{"formula": "hydroxylated (-111)-oriented monoclinic HfO2 surface with 2.3 × 10¹⁴ terminal and 2.3 × 10¹⁴ bridging OH per cm²", "case": "band of the skeletal bend at N bonded to two C, Hf and Si (mixed with the skeletal bend at Si bonded to two C, N and O; Hf-O stretch of O bonded to Hf and Si; one mode per cell) at the reacting site after the step O-H* + SiMe2(NMe2)2 → O-SiMe2(NMe2)* + HNMe2, cell area 1.3 nm²", "xc": "DFT (PBEsol)", "remark": "such values missed their lab check in r2SCAN+rVV10; the product may have lower forms", "harmonic frequency ω [1/cm]": 446}